| formula | system | method | lowest optical phonon at the zone centre (negative if imaginary) [cm⁻¹] |
|---|---|---|---|
| 4H-germanium | -1.5% isotropic strain within the (10-10) plane | GFN1-xTB (tight binding) | 40.03 |